Calculated properties

compound, symmetry, system, theory, remark, result
ordered Cd0.5Zn0.5Se0.5Te0.5, "I212121, No. 24", -, HSE06, -, computed largest spacing between adjacent energy levels near the Fermi level 1.568 eV; computed energy separation between the highest filled and lowest empty states 1.568 eV
Mn2GeO4, Pbam, "(010) surface, 9.3 Å film", GGA-PBEsol, not the ground state, electronic density of states near the Fermi level (within about 0.2 eV) 0.200 states/eV per atom; spin polarisation in the vicinity of the Fermi level 63.92 %